DFT results

Within r2SCAN+rVV10 with PBEsol's Born charges and ε∞, perovskite SrZrO3 with 1 Y for Zr and 1 Nb for Zr in 8 formula units (lowest arrangement found, stress-free, space group P-1, pseudocubic axes a ≤ b ≤ c, single domain at 0 K and fixed strain) (remark: this method missed its lab check) is found to have an average total (electronic + ionic) dielectric constant of 51.0, a static dielectric constant ε0 in the a direction of 60.6, a static relative permittivity along the b axis of 59.5 and a c-axis static κ of 32.8.

Within rev-vdW-DF2, the reaction SiF3I* → SiF3* + I* on Si-terminated Mo5Si3(110) (remark: this method missed its lab check) is found to have an activation energy (Ea) relative to the adsorbed reactant state of 0.14 eV and a transition-state energy referenced to the vapor-phase reactant of -0.24 eV.

Au on Si's site next to Ge on Si's site in diamond cubic Si (space group Fd-3m) (charge 0, spin 3/2, about C3v symmetry, nucleus: Si with 4 Si at 2.34 to 2.36 Å, 3.87 Å from the atom with the most spin, mean of 6 alike) was studied in r2SCAN on HSE06 geometries (remark: the ground state is unsure; the isotropic part lacks core polarization), where its Si-29 contact hyperfine constant equals -5.28 MHz and its anisotropic ²⁹Si hyperfine constant b (A∥ = a + 2b) equals -1.28 MHz.

The tin–carbon complex (Sn_Hf–C_O) in monoclinic hafnia (3-coordinate O site, mean O–Hf bond length 2.08 Å, spin-only moments 0 μB (charge +2) and 1 μB (charge +1), charge +2 in a higher-lying local minimum) was studied in DFT-r2SCAN (remark: a lower electronic state was found; one charge is never the lowest (negative U); the host also self-traps holes; such barriers missed their lab check, and real ones can be far lower), where its ΔEb for hole capture, q = +1 (classical, from potential energy curves along the configuration coordinate) equals 0.04 eV and its hole capture barrier from Marcus theory (initial charge state +1) equals 0.01 eV.

A Ga atom (bonded to 4 O at 1.82 to 1.86 Å) (the 3rd highest in coupling of 3 such) in amorphous In-Ga-Zn oxide (In:Ga:Zn = 1:4:1) (defect-free, quenched sample 3) was studied in r2SCAN with semicore states (remark: such values missed their lab check; a learned potential made the glass), where its nuclear quadrupole coupling constant C_Q of ⁷¹Ga equals -8.6 MHz.

Within DFT-r2SCAN, Co_i in amorphous TeO2 (ground-state site in each structural model, averaged over models) (remark: not checked against measurements; a learned potential made the glass; charge or spin leaves the guest in some cells) is found to have a trap level Et − Ev (0/-1) of 2.44 eV.

Within DFT-r2SCAN, cleavage along the (010) plane of orthorhombic disilicon dinitride oxide (Si2N2O) (space group #36) (sinoite, c < b < a, separation between layers spaced 1.37 Å, N outermost on each face) is found to have a rigid-body separation energy E_sep at a crack opening of 1.4 Å of 5.194 J/m^2, a rigid-body separation energy E_sep at a crack opening of 1.9 Å of 5.840 J/m^2, a rigid-body separation energy E_sep at a crack opening of 2.6 Å of 6.132 J/m^2, a rigid-body separation energy E_sep at a crack opening of 3.6 Å of 6.235 J/m^2 and a rigid separation energy in the large-separation limit of 6.261 J/m^2.

An O atom (bonded to 2 In and 2 Ga; 2.90 Å from the defect) at an O vacancy holding one H (charge -1; as H on metal; the missing O was bonded to 1 In and 2 Ga; nearest metals Ga at 1.7 Å, Ga at 1.9 Å, In at 1.9 Å, In at 3.2 Å and In at 3.3 Å) in a-InGaO (In:Ga = 2:1) was studied in DFT-r2SCAN (remark: such values missed their lab check; a learned potential made the glass; it may ionize in a larger cell; metals trap two of the electrons, and in HSE06 such forms are almost never as stable as charge +1), where its electric quadrupole coupling constant C_Q of the O-17 nucleus equals -2.51 MHz and its EFG tensor asymmetry equals 0.67.